We ran DFT (r2SCAN) on Mg$_{3}$SnS$_{4}$ (space group P4/mmm) and found that its mass density is 3.376 g/cc, its average nearest-neighbor distance ⟨d$_{NN}$⟩ is 2.589 Å, its a-axis lattice constant is 3.837 Å, its c-axis length is 10.69 Å and its average nearest-neighbor distance at the 6-coordinate Mg site is 2.684 Å.